Simulation summary

formula & symmetry & case & functional & remark & result \\
\hline
ScHfN2 (scandium hafnium nitride) & R-3m & - & PBEsol & - & net magnetic moment 0.00 μB/atom \\
TaNb29O31 & P4 & (001) surface & r2SCAN & - & surface energy 1.49 J/m2 \\
BaIrAl4Si2 & P4/mmm & - & r2SCAN & - & density 5.35 g/cm³; energy above competing phases -26 meV/atom; cohesive energy 4.71 eV/atom; states at Fermi level 0.27 per eV per atom \\
Cs2La2S3 (cesium lanthanum sulfide) & R-3m & - & r2SCAN+rVV10 & - & formation energy -1.93 eV/atom \\
Cs4BaCaH8 & Cmmm & - & r2SCAN+U ΔSCF, scaled to measurement & - & estimated energy of Ce³⁺'s lowest 4f-5d absorption 2.17 eV \\
Cu3BaSi4O12 & C2/m & - & r2SCAN+U & the magnetic order is undecided & net magnetic moment 0.15 μB/atom \\
Bi2WO6 (bismuth tungsten oxide) & C2 & - & r2SCAN & - & calculated band gap 2.95 eV \\
Ti2CN & P4/nmm & - & r2SCAN & - & formation energy -1.49 eV/atom \\
FrRbS (francium rubidium sulfide) & Pnma & - & rev-vdW-DF2 & - & density 4.99 g/cm³; energy above competing phases -25 meV/atom \\
MgTa36Si17C18 & P-6m2 & (0001) surface & r2SCAN & - & surface energy 2.56 J/m2 \\
Na3Sc2V3O12 & Ia-3d & - & r2SCAN+U & - & net magnetic moment 0.00 μB/atom \\
LaTa8C8 & Cmmm & - & r2SCAN & - & shear modulus 76 GPa; Young's modulus 198 GPa \\
LuYSeS & R3m & - & PBEsol & - & bulk modulus 97 GPa \\
AgAu2Al3O6 (silver gold aluminum oxide) & C2/m & - & r2SCAN & - & shear modulus 76 GPa; Young's modulus 200 GPa \\
(1 0 0)-oriented Sr3B2N4 surface & Pm-3m & - & r2SCAN+rVV10 & may be polar & surface energy 1.24 J/m2 \\
K2Zn2ZrS5 & Cmcm & - & r2SCAN & - & shear modulus 20 GPa; Young's modulus 50 GPa \\
Ga2Ac4PN5 & C2/c & - & HSE06 & - & calculated band gap 1.84 eV \\
Mo3KSi6N12 & P-62m & - & r2SCAN+rVV10 & - & bulk modulus 75 GPa \\
K3InAs2 (potassium indium arsenide) & Ibam & - & HSE06 & - & calculated least direct gap 1.30 eV; calculated band gap with spin-orbit coupling 1.23 eV \\
OsC2O2I2 & Pbca & - & HSE06 & - & calculated least direct gap 3.12 eV; calculated band gap with spin-orbit coupling 2.98 eV \\
AgAuAl2O4 & P-6m2 & N on O's site & the study of a defect (r2SCAN, against HSE06's band edges) & - & defect's formation energy in mid-gap, under the growth that favours it 4.62 eV \\
Ni2ScB2C & I4/mmm & face: (0 0 1) & a learned potential, on slabs that it relaxed and DFT didn't & - & mean surface energy of the equilibrium shape, from slabs that a learned potential relaxed and DFT didn't 2.20 J/m²; share of the equilibrium shape on its main form of face, from slabs that a learned potential relaxed and DFT didn't 67 %; flatness of the equilibrium shape, from slabs that a learned potential relaxed and DFT didn't 1; elongation of the equilibrium shape, from slabs that a learned potential relaxed and DFT didn't 1.12; sphericity of the equilibrium shape, from slabs that a learned potential relaxed and DFT didn't 0.93; share of the equilibrium shape on {001}, from slabs that a learned potential relaxed and DFT didn't 3 % \\
Na2Ti15N18 & P-31m & - & a learned potential, on a structure that the potential relaxed and DFT didn't & - & volume by a learned potential, on a structure that it relaxed and DFT didn't 10.27 Å³ per atom; formation energy by a learned potential, on a structure that it relaxed and DFT didn't -1.546 eV per atom; energy above rivals by a learned potential, on a structure that it relaxed and DFT didn't 37 meV per atom \\
Zr-Ag-Ga compound Zr5AgGa3 & P63/mcm & (0001)-oriented surface & r2SCAN & - & surface energy 1.75 J/m2 \\